Calculated properties

formula	method	energy change on moving from the terrace to the foot of the step [eV]
individual Zn adatom at the Ag(111) B-step with triangular microfacets	RPBE	-0.291